Calculated properties

Within r²SCAN, Ga5AlP6 (space group C222) is found to have a theoretical smallest direct gap of 1.921 eV.

Within rev-vdW-DF2, molybdic oxide (MoO3) (space group Cmcm) (biaxial ε_∥ = -1.6%, (010) plane) is found to have an E_strain of 8.253 meV/atom and an average in-plane stress (σ_xx + σ_yy)/2 (tensile > 0) of -6.295 GPa.

Within SevenNet-0 (machine-learned potential), ZrSi2O6 (space group C222) (biaxial ε_∥ = -1.2%, (001) plane) is found to have a mean atomic volume of 17.5 A^3/atom.

Within MACE-MPA-0 (machine-learned potential), lanthanum(III) oxide (La2O3) (space group Pnma) is found to have a total energy with respect to the Ia-3 structure of 103.7 meV/atom.